(10-11) SrOs2O6 surface in P-31m, #162, 3.4 Å thick | DFT-PBEsol | valence band maximum below the vacuum level: 4.34 eV
Sn4Ge4Se5Te3 in Pm, sheet, 1 layer | rev-vdW-DF2 (remark: doubtful) | valence band maximum below the vacuum level: 4.38 eV
W2Mo3S5Se5 in Cm, #8, 2D sheet, 1-layer-thick film | r2SCAN+D3(BJ) (remark: doubtful) | valence band maximum below the vacuum level: 5.80 eV
Ba3ZnN2O in P4/mmm, (110) surface, 11.5 Å film | r2SCAN+SOC | valence band maximum below the vacuum level: 2.36 eV
(11-20) ZnTe surface in P6422, #181, 9.2 Å thick | DFT-HSE06 | valence band maximum below the vacuum level: 5.18 eV; vs measured: ZnTe (phase not stated): ionisation energy = 5.76 eV (photothreshold)
(100) AgTaO3 surface in P4/mbm, #127, 8.3 Å thick | r2SCAN+rVV10 | valence band maximum below the vacuum level: 6.29 eV
(010) Pb4SnS4Se surface in Cm, #8, 6.3 Å thick | DFT-r2SCAN | valence band maximum below the vacuum level: 4.27 eV
(010) Al2O3 surface in C2/c, #15, 8.6 Å thick | TASK | valence band maximum below the vacuum level: 7.30 eV